DFT results

Crystal	Space group	System	Theory	Result
Mg2PN3	Cmc21	Au substituting for P, 16.7% Au	HSE06 hybrid DFT	lattice constant a 9.837 Å; lattice constant b 5.616 Å; lattice constant c 4.862 Å; mean distance from the doped site to its 4 nearest neighbours 2.008 Å; change in volume per atom 4.574 %
BiSAt	P21/m	Br substituting for At, 1 in 8	r²SCAN+D3(BJ)	lattice constant a 7.013 Å; lattice constant b 4.180 Å; lattice constant c 7.376 Å; mean distance from the doped site to its 3 nearest neighbours 3.121 Å; change in volume per atom -1.599 %
ScAgCr2O8	I-4m2	-	HSE06 hybrid DFT	lattice constant a 7.042 Å; lattice constant c 6.058 Å; density 4.254 g/cm³; mean distance to the nearest neighbour 1.744 Å; mean distance from Cr to its 4 nearest neighbours 1.636 Å
CrCo3	Pm-3m	-	DFT (PBEsol)	lattice constant a 3.445 Å